First-principles data

Formula  Case  Functional  Energy of zero-point vibrations [eV]
gaseous Hf(SiMe3)Cl3⁺  doublet, cation of: trichloro(trimethylsilyl)hafnium  ωB97X-D3(BJ)  3.116